According to r2SCAN meta-GGA, Cd$_{4}$Te$_{3}$Se in P$\bar{4}$3m has a hole effective mass (harmonic mean over directions) of 0.206 m_0.